RPBE ΔSCF on r2SCAN+rVV10 geometries gives a surface Ta atom (bonded to 5 N, and to Si of the adsorbate; 0.6 Å below the adsorbate-free surface's top heavy atom) beside reacted SiHCl3 (split into Cl2HSi (on Ta) and Cl (on Ta)) on bare cubic TaN(100), distorted (coverage 0.65 per nm²) (remark: its lab check passed, but had no case like this; the thin slab distorts; the surface is metastable, as it has a lower form; the slab is probably too thin, so it may be 0.4 eV off; other products may be lower) a core-level Ta 4f7/2 binding-energy shift (relative to the substrate's own line) of -0.42 eV.
HSE06 ΔSCF on r2SCAN+rVV10 geometries gives a Ta atom (in C10H31N5Ta; bonded to 5 N, and to O of the surface) of reacted Ta(NMe2)5 (turned into C10H31N5Ta (with H from the slab, on O)) on hydroxylated α-cristobalite SiO2(101) (single silanols, 4.9 OH/nm²) (coverage 0.61 per nm²) (remark: not checked against measurements; other products may be lower; less sure for a transition metal in a compound) a core-level Ta 4f7/2 binding-energy shift (relative to Ta bonded to 5 N in gaseous Ta(NMe2)5) of 1.09 eV.